First-principles data

- orthorhombic SrNbO3: r2SCAN meta-GGA smallest principal value of ħω_p 4.63 eV, total solar absorptance of a smooth, flat surface 36 %, −Re(ε)/Im(ε) at a wavelength of 633 nm 3.61, reflectance (633 nm) 76 %, light transmittance τ_v of a layer of thickness 10 nm under daylight illumination 97 %, polarised reflectance contrast ΔR at 633 nm 6 points
- Na6SeI (space group #38): r²SCAN+rVV10 smallest principal value of ħω_p 1.52 eV, total solar absorptance of a smooth, flat surface 57 %, −Re(ε)/Im(ε) at a wavelength of 633 nm 0.00, reflectance (633 nm) 40 %, light transmittance τ_v of a layer of thickness 10 nm under daylight illumination 61 %, polarised reflectance contrast ΔR at 633 nm 12 points
- NaIn2S3 (space group #164): r²SCAN+rVV10 smallest principal value of ħω_p 1.45 eV, total solar absorptance of a smooth, flat surface 62 %, −Re(ε)/Im(ε) at a wavelength of 633 nm 0.00, reflectance (633 nm) 14 %, light transmittance τ_v of a layer of thickness 10 nm under daylight illumination 72 %, polarised reflectance contrast ΔR at 633 nm 32 points
- Ti2CBr2 (space group #164): r²SCAN+rVV10 smallest principal value of ħω_p 0.25 eV, total solar absorptance of a smooth, flat surface 60 %, −Re(ε)/Im(ε) at a wavelength of 633 nm 0.00, reflectance (633 nm) 30 %
- MgZnP2 (space group #123), wavelength: 532, thickness: 10: GGA-PBEsol smallest principal value of ħω_p 6.42 eV, reflectance (532 nm) 44 %, −Re(ε)/Im(ε) at a wavelength of 532 nm 0.24, CIELAB L* 77, color coordinate a* 12, b* (yellowness/blueness) 11
- HfTa3N6 (space group C2/m), wavelength: 633, thickness: 10: GGA-PBE smallest principal value of ħω_p 2.34 eV, energy width ΔE of the transparent range above the lowest plasmon resonance 0.00 eV, reflectance (633 nm) 35 %, −Re(ε)/Im(ε) at a wavelength of 633 nm 0.00, CIELAB L* 69, color coordinate a* -4
- NbSi (space group Cmcm), wavelength: 1550, thickness: 10: GGA-PBEsol smallest principal value of ħω_p 4.64 eV, reflectance (1550 nm) 70 %, −Re(ε)/Im(ε) at a wavelength of 1550 nm 0.43, CIELAB L* 77, color coordinate a* -1, b* (yellowness/blueness) 6
- Ca2MgHg (space group #225), wavelength: 555, thickness: 10: GGA-PBEsol smallest principal value of ħω_p 5.18 eV, principal plasma energy ratio ħω_p,mid/ħω_p,max 1, reflectance (555 nm) 60 %, −Re(ε)/Im(ε) at a wavelength of 555 nm 0.65, CIELAB L* 83, color coordinate a* -3
- NaTa3S6 (space group R32): r²SCAN+rVV10 smallest principal value of ħω_p 0.48 eV, total solar absorptance of a smooth, flat surface 72 %, −Re(ε)/Im(ε) at a wavelength of 633 nm 0.00, reflectance (633 nm) 21 %
- In4Sn (space group R-3m), wavelength: 633, thickness: 10: r2SCAN meta-GGA smallest principal value of ħω_p 8.73 eV, principal plasma energy ratio ħω_p,mid/ħω_p,max 0.99, reflectance (633 nm) 83 %, −Re(ε)/Im(ε) at a wavelength of 633 nm 1.41, CIELAB L* 94, color coordinate a* -2
- CaMg7B2 (space group #156), wavelength: 633, thickness: 10: GGA-PBEsol smallest principal value of ħω_p 3.54 eV, principal plasma energy ratio ħω_p,mid/ħω_p,max 1, reflectance (633 nm) 89 %, −Re(ε)/Im(ε) at a wavelength of 633 nm 2.95, CIELAB L* 95, color coordinate a* 1
- Sc2ZrAlC2 (space group #194), wavelength: 633, thickness: 10: GGA-PBEsol smallest principal value of ħω_p 0.95 eV, principal plasma energy ratio ħω_p,mid/ħω_p,max 1, reflectance (633 nm) 48 %, −Re(ε)/Im(ε) at a wavelength of 633 nm 0.00, CIELAB L* 71, color coordinate a* 4
- Ca2N (space group #166): r2SCAN meta-GGA smallest principal value of ħω_p 0.88 eV, total solar absorptance of a smooth, flat surface 67 %, light transmittance τ_v of a layer of thickness 200 nm under daylight illumination 5 %
- V2Pd (space group #69), wavelength: 633, thickness: 10: GGA-PBEsol smallest principal value of ħω_p 4.45 eV, reflectance (633 nm) 63 %, −Re(ε)/Im(ε) at a wavelength of 633 nm 0.12, CIELAB L* 83, color coordinate a* 2, b* (yellowness/blueness) -1
- Na4PtAu (space group I422), wavelength: 633, thickness: 10: GGA-PBEsol smallest principal value of ħω_p 3.80 eV, reflectance (633 nm) 52 %, −Re(ε)/Im(ε) at a wavelength of 633 nm 0.91, CIELAB L* 73, color coordinate a* 2, b* (yellowness/blueness) 8
- Ca2AuN (space group #63): r²SCAN+rVV10 smallest principal value of ħω_p 0.28 eV, total solar absorptance of a smooth, flat surface 57 %, −Re(ε)/Im(ε) at a wavelength of 1550 nm 0.00, reflectance (1550 nm) 53 %, light transmittance τ_v of a layer of thickness 10 nm under daylight illumination 31 %, polarised reflectance contrast ΔR at 1550 nm 53 points
- BaPdAl3 (space group #107), wavelength: 633, thickness: 10: GGA-PBEsol smallest principal value of ħω_p 4.25 eV, principal plasma energy ratio ħω_p,mid/ħω_p,max 1, reflectance (633 nm) 62 %, −Re(ε)/Im(ε) at a wavelength of 633 nm 0.66, CIELAB L* 80, color coordinate a* 1
- Na2SbBr4 (space group #139), wavelength: 633, thickness: 10: GGA-PBE smallest principal value of ħω_p 0.10 eV, energy width ΔE of the transparent range above the lowest plasmon resonance 0.32 eV, reflectance (633 nm) 64 %, −Re(ε)/Im(ε) at a wavelength of 633 nm 0.00, CIELAB L* 69, color coordinate a* 25
- KCuTe2 (space group #139): r²SCAN+rVV10 smallest principal value of ħω_p 0.30 eV, total solar absorptance of a smooth, flat surface 43 %, −Re(ε)/Im(ε) at a wavelength of 633 nm 1.33, reflectance (633 nm) 61 %
- LiHfS2 (space group #164): r²SCAN+rVV10 smallest principal value of ħω_p 1.81 eV, total solar absorptance of a smooth, flat surface 54 %, −Re(ε)/Im(ε) at a wavelength of 633 nm 0.00, reflectance (633 nm) 36 %
- Sr3Ag4I (space group R-3m): r²SCAN+rVV10 smallest principal value of ħω_p 1.19 eV, total solar absorptance of a smooth, flat surface 43 %, −Re(ε)/Im(ε) at a wavelength of 1550 nm 0.69, reflectance (1550 nm) 68 %, polarised reflectance contrast ΔR at 1550 nm 38 points
- YHfN2 (space group #166): r2SCAN meta-GGA smallest principal value of ħω_p 6.22 eV, total solar absorptance of a smooth, flat surface 27 %, −Re(ε)/Im(ε) at a wavelength of 633 nm 4.98, reflectance (633 nm) 87 %, polarised reflectance contrast ΔR at 633 nm 7 points, principal plasma energy ratio ħω_p,mid/ħω_p,max 0.92
- SrPt2Ga (space group #166), wavelength: 800, thickness: 10: GGA-PBEsol smallest principal value of ħω_p 2.51 eV, principal plasma energy ratio ħω_p,mid/ħω_p,max 1, reflectance (800 nm) 66 %, −Re(ε)/Im(ε) at a wavelength of 800 nm 0.71, CIELAB L* 78, color coordinate a* 0.00
- Li2AuGa (space group #216): r2SCAN meta-GGA smallest principal value of ħω_p 7.85 eV, total solar absorptance of a smooth, flat surface 15 %, −Re(ε)/Im(ε) at a wavelength of 633 nm 4.24, reflectance (633 nm) 90 %, light transmittance τ_v of a layer of thickness 10 nm under daylight illumination 55 %, polarised reflectance contrast ΔR at 633 nm 0 points
- BiThN (space group #129), wavelength: 1064, thickness: 10: r2SCAN meta-GGA smallest principal value of ħω_p 1.13 eV, reflectance (1064 nm) 72 %, −Re(ε)/Im(ε) at a wavelength of 1064 nm 6.50, CIELAB L* 74, color coordinate a* 3, b* (yellowness/blueness) 12
- AcB6 (space group #229): r2SCAN meta-GGA smallest principal value of ħω_p 6.97 eV, total solar absorptance of a smooth, flat surface 28 %, −Re(ε)/Im(ε) at a wavelength of 555 nm 1.49, reflectance (555 nm) 76 %, light transmittance τ_v of a layer of thickness 10 nm under daylight illumination 36 %, polarised reflectance contrast ΔR at 555 nm 0 points
- Cu3S8 (space group #148): r2SCAN meta-GGA smallest principal value of ħω_p 4.10 eV, total solar absorptance of a smooth, flat surface 50 %, light transmittance τ_v of a layer of thickness 200 nm under daylight illumination 5 %, reflectance (633 nm) 36 %, −Re(ε)/Im(ε) at a wavelength of 633 nm 0.49, polarised reflectance contrast ΔR at 633 nm 5 points
- Li2Mg4Hf9N14 (space group #164): r²SCAN+rVV10 smallest principal value of ħω_p 0.02 eV, total solar absorptance of a smooth, flat surface 47 %, −Re(ε)/Im(ε) at a wavelength of 633 nm 2.15, reflectance (633 nm) 34 %, light transmittance τ_v of a layer of thickness 10 nm under daylight illumination 94 %, polarised reflectance contrast ΔR at 633 nm 86 points
- CaMgCd4 (space group #216), wavelength: 300, thickness: 10: GGA-PBEsol smallest principal value of ħω_p 5.87 eV, reflectance (300 nm) 61 %, −Re(ε)/Im(ε) at a wavelength of 300 nm 1.24, CIELAB L* 93, color coordinate a* -1, b* (yellowness/blueness) 1
- BiTi2NCl2 (space group #10): r2SCAN meta-GGA smallest principal value of ħω_p 0.35 eV, total solar absorptance of a smooth, flat surface 44 %, −Re(ε)/Im(ε) at a wavelength of 633 nm 0.00, reflectance (633 nm) 49 %, light transmittance τ_v of a layer of thickness 10 nm under daylight illumination 47 %
- Ag3S8 (space group R-3): r2SCAN meta-GGA smallest principal value of ħω_p 4.09 eV, total solar absorptance of a smooth, flat surface 47 %, light transmittance τ_v of a layer of thickness 200 nm under daylight illumination 8 %, reflectance (633 nm) 43 %, −Re(ε)/Im(ε) at a wavelength of 633 nm 0.90, polarised reflectance contrast ΔR at 633 nm 21 points
- KRh2P2 (space group #139), wavelength: 633, thickness: 10: r²SCAN+rVV10 smallest principal value of ħω_p 1.16 eV, reflectance (633 nm) 33 %, −Re(ε)/Im(ε) at a wavelength of 633 nm 0.00, CIELAB L* 66, color coordinate a* 1, b* (yellowness/blueness) -11